First-principles data

ZnAlSbTe (Pmm2) by r²SCAN+rVV10 -> density 4.94 g/cm³, energy above competing phases 45 meV/atom, cohesive energy 3.02 eV/atom
lithium scandium fluoride Li4ScF7 (P-1), (01-1) slab by DFT-r2SCAN -> surface energy 0.13 J/m2
TaNbTc2 intermetallic (Fm-3m), (331) slab by DFT-r2SCAN -> work function 4.17 eV
lithium fluoride LiF (Fm-3m) by DFT-HSE06 -> calculated band gap 11.67 eV [expt.: band gap = 13.6 eV (NaCl structure)]
lutetium mercury telluride Lu2HgTe4 (Fd-3m) by r²SCAN0 -> calculated least direct gap 0.72 eV, density 7.36 g/cm³, energy above competing phases 13 meV/atom
MgAl2 intermetallic (I4_1/amd) by DFT-r2SCAN -> volume 17.8 Å³/atom
lithium yttrium thallium oxide LiY2TlO (P4/mmm), (001) slab by DFT-r2SCAN -> surface energy 1.24 J/m2
hafnium titanium carbide HfTi2C (Cmmm), (100) slab by DFT-r2SCAN -> work function 4.06 eV